DFT results

We ran HSE06 on iridium in an interstitial position in alpha-aluminum(III) oxide (charge +2, spin 1/2, about Ci symmetry, nucleus: Al with 6 O at 1.81 to 1.99 Å, 3.75 Å from the atom with the most spin, mean of 2 alike) and found that its ²⁷Al C_Q is -4.92 MHz, its EFG asymmetry parameter η is 0.49, its N↑ − N↓ in the atom's Voronoi cell is 0.004 electrons, its site-projected net spin of s character (PAW sphere) is 0.001 electrons, its p contribution to the site's PAW-sphere spin magnetisation is 0.002 electrons and its d-orbital spin population in the atom's PAW sphere is 0.001 electrons. We ran DD-PBE0 on HSE06 geometries on a hydrogen–lithium defect pair (H_i–Li_Al) in wurtzite aluminium nitride (charge 0, spin 1/2, about Cs symmetry, nucleus: Al with 4 N at 1.87 to 1.89 Å, 1.89 Å from the atom with the most spin, mean of 2 alike) and found that its ²⁷Al C_Q is 3.91 MHz and its N↑ − N↓ in the atom's Voronoi cell is -0.002 electrons.